Calculated properties

Calculations on Cd-site Pb in zincblende cadmium telluride (charge 0, atom: Cd with 4 Te at 2.83 to 2.84 Å, 4.7 Å from the defect) with HSE06 ΔSCF on r²SCAN geometries (remark: such values missed their lab check, which had only other elements) yield a ΔE_B(Cd 3d) relative to the perfect crystal of 0.00 eV.